DFT results

HSE06 hybrid DFT gives ordered Mo0.25W0.75O3 in Pm ((001) biaxial strain, ε = -0.8%) (remark: doubtful: two programs disagree under PBEsol) a calculated electronic band gap of 2.75 eV.